DFT results

When the reaction BuSH → C4H9S* + H* (by C-H scission; BuSH = butanethiol) on clean Ir(111) (1.02 nm² cell) is calculated with r2SCAN+rVV10, the dTS(C–H) of the bond cleaved in the reaction is 1.49 Å and the lower bound on the saddle-point imaginary frequency is 887 1/cm.

We ran r2SCAN+rVV10 on the reaction CF3C2H4SH → C3H4F3S* + H* (by C-H scission) on clean Mo(110) (1.12 nm² cell) and found that its dTS(C–H) of the bond cleaved in the reaction is 1.51 Å and its lower bound on the saddle-point imaginary frequency is 1048 1/cm.